DFT results

compound; symmetry; system; measured; functional; remark; result
Cd2InSn; P21/m, #11; -; -; DFT-HSE06; -; ΔE_f 0.1 eV per atom
CdSiAs2; Amm2; -; CdSiAs2 (I-42d): formation enthalpy = -74.5 kJ/mol, or -0.193 eV/atom; MS-B86bl; doubtful: it includes the strain energy of another functional's geometry; ΔE_f 0.0 eV per atom
Cd4Bi2O; I4/mmm, #139; -; -; MACE-MPA-0 (machine-learned potential); -; lowest ω_opt(Γ) (< 0 if imaginary) 30.19 cm^-1
C16H4F6P2Se2; P-1; at 3 GPa; -; DFT (LDA); -; directionally averaged hole effective mass (harmonic mean) 1.708 m₀
CdZnTe2; P-4m2; +1% uniaxial strain along [110]; -; HSEsol; -; "strong-absorption edge at α = 10 × 10⁴ cm⁻¹ 2.783 eV; R at 589 nm 25.38 %; index of refraction at 589 nm 3.022; 589 nm extinction coefficient 0.153; index of refraction at 193 nm 1.962; 193 nm extinction coefficient 2.369"
CaIrIn; Pnma, #62; -; -; vdW-DF-cx; -; mean density of states in a window of roughly ±0.4 eV centred on E_F 0.458 states/eV per atom
SnHg3S4; Amm2, #38; -; -; DFT-PBEsol; -; ΔE_f -0.1 eV per atom
RuCo6Ni; P4/mmm, #123; -; -; HSE12s; doubtful: the cell isn't fully relaxed; atomic volume 13 A^3/atom
tantalum disulphide (TaS2); P-6m2, #187; -; -; HSE12s; -; computed electronic band gap 0.0 eV
C2ClNO; P-1, #2; at p = 1 GPa; -; HSE06+D3; doubtful; directionally averaged hole effective mass (harmonic mean) 4.564 m₀
Mo3Co4Ni5; P4/mmm, #123; uniaxial strain ε = -0.75% along [110]; -; PET-OMat-S (machine-learned potential); -; atomic volume 12 A^3/atom
HfFeSi; P4/nmm, #129; -; -; DFT-r2SCAN; -; "elastic stiffness c33 274.8 GPa; elastic stiffness c44 74.75 GPa; Poisson's ratio (Hill) 0.260; longitudinal wave speed c_L in a polycrystal 5.353 km s⁻¹; transverse elastic wave velocity in the polycrystal 3.047 km s⁻¹; Debye temperature from elastic constants 410.0 K"
Ge4Se3Te; Pm; -1.6% uniaxial strain along [010]; -; r2SCAN+rVV10; -; "directionally averaged hole effective mass (harmonic mean) 0.394 m₀; elastic strain energy 1.146 meV per atom; uniaxial tensile stress (negative in compression) -0.951 GPa"
Ir2AlB; Cmcm; -; -; MS1; -; mean density of states in a window of roughly ±0.2 eV centred on E_F 0.256 states/eV per atom
Mg4ZnCdO6; C2, #5; uniaxial strain ε = +2% along [010]; -; DFT-PBEsol; -; atomic volume 10 A^3/atom
Cd3Be2S5; Imm2, #44; -; -; GLLB-SC; -; directionally averaged hole effective mass (harmonic mean) 0.542 m₀
KMnCl3; Pm-3m; -3% biaxial strain in the (111) plane, other dimensions held; -; DFT-PBEsol; doubtful; directionally averaged hole effective mass (harmonic mean) 0.902 m₀
CH4As2Te; P21/c, #14; -; -; r2SCAN+D3(BJ); -; average electron effective mass 1.03 m₀
InPS3; Immm, #71; -; -; DFT (LDA); "doubtful: it relaxed to a cell whose proportions differ from the given one's by over 8%; without LO-TO splitting"; ω_max(Γ) 626 cm^-1
C4H10Cl2N6O4Zn; P21/c, #14; at p = 2 GPa; -; DFT-PBEsol; -; computed electronic band gap 4.4 eV
Zn2HgS2Te; I-4m2, #119; at p = 1.5 GPa; -; DFT-HSE06; -; ΔV/V -2.386 %
NbSn2S2Se4; P3m1, #156; -; -; MS2; -; computed electronic band gap 0.0 eV
YbFeIn5; P4/mmm, #123; -; -; MACE-MPA-0 (machine-learned potential); not the ground state; "shear modulus (VRH average) 27.14 GPa; Young's modulus E in the Hill approximation 69.69 GPa; elastic stiffness c11 96.06 GPa; elastic stiffness c12 31.17 GPa; elastic stiffness c13 41.47 GPa; elastic stiffness c33 66.67 GPa"
Nb3Co3GeSi2; P-6, #174; -; -; DFT-PBEsol; -; ΔE_f -0.6 eV per atom